Simulation summary

## luzonite-type Ga$_3$AlAs$_4$, phosphorus interstitial, an ordered alloy
DD-RSH-CAM results
distance from the P atom to its nearest neighbour, Ga (charge +1): 2.25 Å
distance from the P atom to its nearest neighbour, As (charge 0): 2.26 Å
distance from the P atom to its nearest neighbour, Ga (charge -1): 2.25 Å